ordered Hg0.25Cd0.75Se in P-43m / r2SCAN meta-GGA / phonon-induced slope of E_g(T) at 300 K without thermal expansion -0.09 meV/K / constant-volume zero-point band-gap renormalisation -38 meV / electron-phonon renormalization of the band gap at 300 K (fixed lattice) -53 meV
KMnP in P4/nmm, 300 K / r2SCAN meta-GGA / median mean free path (MFP) of heat-conducting phonons 48 nm / median velocity of the phonons responsible for heat conduction 2.8 km/s / median relaxation time of heat-carrying phonons 16 ps
SrLa4ON4 in I4/m / r2SCAN meta-GGA / ΔE_hull 20 meV per atom / cohesive energy 5.75 eV/atom / calculated density 6.43 g/cm3
La3As2Te in P-3m1 / r2SCAN meta-GGA / plasma frequency 3.0 eV / v_F,rms 0.62 ×10⁶ m/s / N(E_F) for both spins 0.28 per eV per atom / electron–phonon mass-enhancement parameter λ 0.16 / electron–phonon transport coupling constant λ_tr 0.20 / energy below which phonons contribute 50% of the transport coupling constant λ_tr 15 meV